Ti3Nb3Ge4 (Amm2, orthorhombic), -2% biaxial strain in the (001) plane | r2SCAN meta-GGA | density of states within about 0.2 eV of the Fermi level 0.348 states/eV per atom | energy relative to the unstrained cell 13.01 meV/atom | mean in-plane stress, positive in tension -6.484 GPa
1T-niobium ditelluride, -0.8% uniaxial strain along [11-20] | HISS | density of states within about 0.2 eV of the Fermi level 0.477 states/eV per atom | mean Fermi velocity 6.026 10⁵ m/s
FeCuGa2 (P4/mmm, tetragonal), -2.4% uniaxial strain along [001] | DFT (PBEsol) | density of states within about 0.2 eV of the Fermi level 0.562 states/eV per atom | mean Fermi velocity 4.166 10⁵ m/s | spin polarisation near the Fermi level -31.55 % | largest spin moment on one atom 1.445 μB | magnetocrystalline anisotropy (positive for an easy axis) 0.045 meV/atom | magnetocrystalline anisotropy per volume (positive for an easy axis) 0.580 MJ/m³
Rh4Zn3Bi (I4/mmm, tetragonal) | r2SCAN meta-GGA | density of states within about 0.2 eV of the Fermi level 0.233 states/eV per atom
W5Se2 (I4/mmm) | r2SCAN+D3(BJ) | density of states within about 0.2 eV of the Fermi level 0.486 states/eV per atom | shear modulus (Hill average) 43.70 GPa | Young's modulus (Hill average) 116.8 GPa | elastic constant C11 348.8 GPa | elastic constant C12 82.28 GPa | elastic constant C13 57.59 GPa
YPd4Cu2Si (R-3m), +1.5% biaxial strain in the (0001) plane | DFT (PBEsol) | density of states within about 0.2 eV of the Fermi level 0.480 states/eV per atom | energy relative to the unstrained cell 5.026 meV/atom | mean in-plane stress, positive in tension 3.567 GPa
SnPtSSe3 (P3m1, trigonal) | rev-vdW-DF2 | density of states within about 0.2 eV of the Fermi level 0.098 states/eV per atom
Zr2W2N3 (C2/m, monoclinic) | BLYP | density of states within about 0.2 eV of the Fermi level 0.258 states/eV per atom